Calculated properties

| formula | space group | case | method | remark | result |
|---|---|---|---|---|---|
| cubic Y₂O₃ | - | hafnium–silicon complex (Hf_Y–Si_Y), most favourable atomic arrangement for each defect charge | r²SCAN | not checked against measurements | relaxation volume (charge -1, Fermi level at the valence band top) -1.5 Å³; relaxation volume (charge -1, Fermi level at the conduction band bottom) -5.9 Å³ |
| fluorinated monoclinic HfO2(-111), with 18.3 F per nm² | - | F atom (bonded to H, and to Hf of the surface; donating an H bond to F) of intact adsorbed HF, coverage 0.76 per nm² | r2SCAN+rVV10 | the surface is metastable, as it has a lower form; a bond of the surface opens | bond length F-H 1.01 Å; bond length F-Hf (to the surface) 2.25 Å; hydrogen-bond length from H to its acceptor (donated to F) 1.34 Å; height above the adsorbate-free surface's top heavy atom 0.0 Å |
| atomic C on Ni₂Si(100) (δ phase, axes b < a < c, Ni-terminated) precovered with 13.4 Si per square nanometre | - | cell cross-section 1.05 nm^2 | r2SCAN+rVV10//rev-vdW-DF2 | the same calculation in rev-vdW-DF2 missed its lab check on clean surfaces | formation energy (against CH4(g) and H2(g)) 1.91 eV; change in adsorption energy from the clean surface (positive if weaker) -0.64 eV |
| HfN | Fm-3m | He bound to the Hf vacancy, He adjacent to 6 N, incl. Hf vacancy formation, μ_He from He(g), μ_Hf from pure Hf | r2SCAN+rVV10 on rescaled r2SCAN geometries | not checked against measurements | solution energy (without zero-point energy) 2.24 eV; solution energy (with zero-point energy from r2SCAN) 2.34 eV |